Calculated properties

GaN(10-10) with one NH2 on each top Ga and one H on each top N, with adsorbed HBr, coverage 1.01 per nm², reacted: split into Br (unbound) and H (on N), 1 Br-H bond opened by HSE06-D3//r2SCAN+rVV10 (remark: not checked against measurements; other products may be lower) -> reactive adsorption energy from the gas (negative if exothermic) -1.91 eV